Within AM05, pyrite-type RhSe2 in Pa-3 is found to have a spin moment of Rh of 0.00 μB. CsCl-type HfRh was studied in revPBE+D3, where its spin moment of Rh equals 0.00 μB.